Computed values

Task: estimate the r2SCAN meta-GGA result for CaN (C2/m).
Answer: electron effective mass for density of states calculations 2.4 m₀, effective density of states in the conduction band at room temperature 9.1e+19 cm⁻³, gap to the next-higher conduction band in the same spin channel 0.37 eV, effective mass of a hole (m*h) 1.7 m₀, hole density-of-states effective mass 2.4 m₀ and effective density of states at the valence band edge at room temperature 9.6e+19 cm⁻³

Q: What does r2SCAN+U+rVV10 give for PdMn2I6 (P-31m)?
A: The electron effective mass for density of states calculations is 7.5 m₀, the effective density of states in the conduction band at room temperature is 5.1e+20 cm⁻³, the gap to the next-higher conduction band in the same spin channel is 0.00 eV, the effective mass of a hole (m*h) is 4.0 m₀, the hole density-of-states effective mass is 6.3 m₀ and the effective density of states at the valence band edge at room temperature is 4e+20 cm⁻³.

Task: estimate the r2SCAN+rVV10 result for dipotassium tetrabromozincate (P21).
Answer: electron effective mass for density of states calculations 0.40 m₀, effective density of states in the conduction band at room temperature 6.2e+18 cm⁻³, gap to the next-higher conduction band 1.05 eV, effective mass of a hole (m*h) 1.5 m₀, hole density-of-states effective mass 2.9 m₀ and effective density of states at the valence band edge at room temperature 1.2e+20 cm⁻³

Task: estimate the r2SCAN+U result for SrMnF4 (I4/mcm).
Answer: electron effective mass for density of states calculations 0.60 m₀, effective density of states in the conduction band at room temperature 1.2e+19 cm⁻³, gap to the next-higher conduction band in the same spin channel 1.26 eV, effective mass of a hole (m*h) 9.9 m₀, hole density-of-states effective mass 11 m₀ and effective density of states at the valence band edge at room temperature 8.7e+20 cm⁻³